First-principles data

| Crystal | Space group | Case | Method | Remark | Result |
|---|---|---|---|---|---|
| Mo3Sb | No. 129 | - | r²SCAN | - | volumetric mass density 9.19 g/cm3; E_compound − E_competing phases 41 meV atom⁻¹; cohesive energy 4.82 eV/atom; DOS at EF 0.30 per eV per atom |
| CsZr12Si12Sb8Te4 | No. 69 | - | r2SCAN+rVV10 | - | atomic volume 24.0 A^3/atom |
| CaMgTeSe | No. 186 | - | r2SCAN+rVV10 | - | atomic volume 25.8 A^3/atom |
| Re5C2N2 | P63mc | no spin | r²SCAN | - | E_f 0.01 eV/atom |
| (130) Ba2NbSi2 surface | No. 72 | - | r2SCAN+rVV10 | - | specific surface energy 0.63 J/m2 |
| La2BiN | No. 166 | - | r2SCAN+rVV10 | - | shear modulus 16 GPa; modulus of elasticity 45 GPa |
| (111) W4BeB4 surface | No. 63 | - | r²SCAN | - | specific surface energy 2.47 J/m2 |
| (110) Nd3PtCl3 surface | No. 214 | - | RPBE | relaxed again to a volume 13% larger than its try's | DFT-RPBE adsorption energy E_ads of C 2.07 eV |
| Ba4PtCu3 | No. 38 | - | r²SCAN | - | E_f -0.23 eV/atom |
| Sc4SeS4 | No. 2 | - | r²SCAN | - | shear modulus 55 GPa; modulus of elasticity 135 GPa |
| KNa2BiO4 | No. 13 | - | r2SCAN+rVV10 | - | net magnetic moment μ 0.00 μB per atom |
| Co4Ge3As | Pm | - | r²SCAN | - | net magnetic moment μ 0.00 μB per atom |
| spinel Y2CdS4 | No. 227 | - | r²SCAN | - | computed Eg 1.57 eV |
| (01-14) Ba2La4O3N3 surface | No. 164 | - | r2SCAN+rVV10 | - | work function Φ 2.20 eV |
| CaPbCdF6 | P3m1 | - | r2SCAN+rVV10 | - | computed Eg 4.02 eV |
| GdGa18B5N24 | No. 1 | - | HSE06 | - | computed Eg 3.41 eV |
| Ag2TeO3 | P21/c | - | r²SCAN | - | net magnetic moment μ 0.00 μB per atom |
| MoO2 | No. 60 | - | r²SCAN | - | net magnetic moment μ 0.00 μB per atom |
| Y2MgNiO6 | P21/c | - | r2SCAN+U | - | bulk modulus B0 181 GPa |
| NbGe | No. 198 | - | r²SCAN | - | volumetric mass density 8.12 g/cm3; E_compound − E_competing phases 69 meV atom⁻¹; cohesive energy 5.54 eV/atom; DOS at EF 0.38 per eV per atom |
| KMo2O4F5 | No. 11 | - | HSE06+D3 | - | net magnetic moment μ 0.00 μB per atom |
| Fr2Si4O9 | No. 176 | - | r²SCAN | - | atomic volume 13.6 A^3/atom |
| Ba3CaMgSi2N6 | No. 2 | - | r²SCAN | - | atomic volume 16.7 A^3/atom |
| Rh2CuGa4 | No. 160 | - | r²SCAN | - | net magnetic moment μ 0.00 μB per atom |
| HgSc2HfS6 | No. 74 | - | HSE06 | - | computed smallest direct gap 1.61 eV; computed SOC-corrected band gap 1.59 eV |
| OsSbP | No. 14 | - | HSE06 | - | atomic volume 17.7 A^3/atom |
| (110) Y4Pd3 surface | No. 220 | - | r²SCAN | - | specific surface energy 1.13 J/m2 |
| LiAgCu2HfTe2S2 | No. 35 | - | r²SCAN | - | bulk modulus B0 41 GPa |
| Mg3CrN4 | No. 215 | - | r2SCAN+rVV10 | - | volumetric mass density 3.16 g/cm3; cohesive energy 4.39 eV/atom |
| Pd2ThSe2 | No. 164 | - | r²SCAN | - | E_f -1.09 eV/atom |
| Cs16Ag7Bi8InBr48 | No. 225 | - | HSEsol | - | atomic volume 35.7 A^3/atom |
| CuHgZnAlTe4 | No. 82 | - | HSE06 with spin-orbit coupling | - | computed Eg 1.34 eV |